Simulation summary

According to rev-vdW-DF2, SiI2N(C(CH3)(NCH(CH3)2))(CH(CH3)2) adsorbed on Ni-terminated δ-Ni2Si(100) (axes b < a < c) has a r(N–Si) within the adsorbate of 1.76 angstrom and a longest Si-I bond length in the adsorbate of 2.75 angstrom.
According to rev-vdW-DF2, SiI₂N(C(CH₃)(NCH₃))(CH₃) adsorbed on Co/Si-terminated CoSi₂(110) (remark: some starts fell apart, so it may be short-lived) has a r(N–Si) within the adsorbate of 1.86 angstrom and a longest Si-I bond length in the adsorbate of 2.75 angstrom.
According to rev-vdW-DF2, the SiH₂N(C(CH₃)(NCH(CH₃)₂))(CH(CH₃)₂) surface species on (100)-oriented, Co/Si-terminated CoSi has a r(N–Si) within the adsorbate of 1.96 angstrom and a longest Si-H bond length in the adsorbate of 1.51 angstrom.